When Zr₄AsN₄Br₂ (space group R3̄m, No. 166) is calculated with r²SCAN+D4, the magnetic moment is 0.00 μB/atom. When Cd3Zn17O20 (space group Pmm2) is calculated with HSE06 hybrid DFT, the magnetic moment is 0.00 μB/atom. We ran r²SCAN+rVV10 on ZrRuOsSn (space group F4̄3m, No. 216) and found that its magnetic moment is 0.00 μB/atom. We ran r2SCAN meta-GGA on LuPd₂Au₂ (space group Cmmm, No. 65) and found that its magnetic moment is 0.00 μB/atom. When Bi2ZrO4F2 (space group Aea2) is calculated with HSE06 hybrid DFT, the magnetic moment is 0.00 μB/atom. We ran r2SCAN meta-GGA on Cu2GaBS4 (space group I-4) and found that its magnetic moment is 0.00 μB/atom. We ran r2SCAN meta-GGA on K (space group P6₃/mmc, No. 194) and found that its magnetic moment is 0.00 μB/atom. When AlP (space group Iba2, No. 45) is calculated with r2SCAN meta-GGA, the magnetic moment is 0.00 μB/atom. When Rb₄HgGa₁₂Sb₆P₄ (space group I4̄3m, No. 217) is calculated with r2SCAN meta-GGA, the magnetic moment is 0.00 μB/atom. When Bi2Ti2O7 (space group P41212) is calculated with r²SCAN+rVV10, the magnetic moment is 0.00 μB/atom. When Nb₂Si₃As (space group P4/nmm, No. 129) is calculated with r2SCAN meta-GGA, the magnetic moment is 0.00 μB/atom. When ScGa2RhO6 (space group Cm) is calculated with r2SCAN meta-GGA, the magnetic moment is 0.00 μB/atom. We ran r²SCAN+U on Fe₂O₃ (space group Imm2, No. 44) and found that its magnetic moment is 0.00 μB/atom. Measurements on Fe2O3 (maghemite) find a saturation moment per atom of 0.472 μB (powder). We ran r²SCAN+rVV10 on Mg₄VS₅ (space group I4/m, No. 87) and found that its magnetic moment is 0.00 μB/atom. When MgZnAsI (space group P3̄m1, No. 164) is calculated with r2SCAN meta-GGA, the magnetic moment is 0.00 μB/atom. We ran r²SCAN+rVV10 on Li2Sn2S3 (space group C2/m) and found that its magnetic moment is 0.00 μB/atom. We ran r2SCAN meta-GGA on BeHfSiO₅ (space group P1, No. 1) and found that its magnetic moment is 0.00 μB/atom. We ran r2SCAN meta-GGA on scheelite-type BaMoO4 (space group I41/a) and found that its magnetic moment is 0.00 μB/atom. When TiW (space group Fd3̄m, No. 227) is calculated with GGA-PBEsol, the magnetic moment is 0.00 μB/atom. When YZnGe (space group P6₃/mmc, No. 194) is calculated with r2SCAN meta-GGA, the magnetic moment is 0.00 μB/atom. When KFePtO4 (space group Pmc21) is calculated with r²SCAN+U, the magnetic moment is 0.00 μB/atom. We ran r2SCAN meta-GGA on InZrSe₃ (space group R3̄, No. 148) and found that its magnetic moment is 0.00 μB/atom. When GaGeSi₃As (space group P2₁2₁2₁, No. 19) is calculated with r²SCANh, the magnetic moment is 0.00 μB/atom. We ran r2SCAN meta-GGA on Ta₃V₂Ir₅Ge₅ (space group I4̄m2, No. 119) and found that its magnetic moment is 0.00 μB/atom. We ran r²SCAN+U on FeVO4 (space group Cmcm) and found that its magnetic moment is 0.00 μB/atom. We ran r2SCAN meta-GGA on NaLuF₄ (space group P2₁/m, No. 11) and found that its magnetic moment is 0.00 μB/atom. When CuOsF₆ (space group P1̄, No. 2) is calculated with r²SCAN+U (remark: the magnetic order is undecided), the magnetic moment is 0.00 μB/atom. When YCu₂Si₂ (space group I4/mmm, No. 139) is calculated with GGA-PBEsol, the magnetic moment is 0.00 μB/atom. We ran r2SCAN meta-GGA on Rb₈AuIn₁₁ (space group R3̄c, No. 167) (remark: the magnetic order is undecided) and found that its magnetic moment is 0.05 μB/atom. When SrMgZn2O4 (space group Cm) is calculated with r2SCAN meta-GGA, the magnetic moment is 0.00 μB/atom. When Sc₂ReCu (space group Fm3̄m, No. 225) is calculated with r2SCAN meta-GGA, the magnetic moment is 0.00 μB/atom. When Mg₂As₂Te₂S₃ (space group P3̄m1, No. 164) is calculated with r²SCAN+rVV10, the magnetic moment is 0.00 μB/atom.